Calculated properties

We ran transition-state theory on PBEsol with r2SCAN+rVV10's prefactor on a Cu self-adatom on Cu(111) with 25 at.% Zn in the outermost layer (remark: not checked against measurements; the added element's arrangement is assumed) and found that its site-to-site jump frequency per path along the easiest direction at 25 °C is 5.2e+08 s⁻¹, its site-to-site jump frequency per path along the easiest direction at 100 °C is 2.7e+09 s⁻¹, its site-to-site jump frequency per path along the easiest direction at 250 °C is 1.8e+10 s⁻¹ and its site-to-site jump frequency per path along the easiest direction at 400 °C is 5e+10 s⁻¹. When a single Ru atom adsorbed on a pseudomorphic Rh single layer on Ru(0001) is calculated with transition-state theory on RPBE with r2SCAN+rVV10's prefactor (remark: not checked against measurements; the added element's arrangement is assumed), the site-to-site jump frequency per path along the easiest direction at 25 °C is 6.2e+08 s⁻¹, the site-to-site jump frequency per path along the easiest direction at 100 °C is 3.2e+09 s⁻¹, the site-to-site jump frequency per path along the easiest direction at 250 °C is 2e+10 s⁻¹ and the site-to-site jump frequency per path along the easiest direction at 400 °C is 5.6e+10 s⁻¹.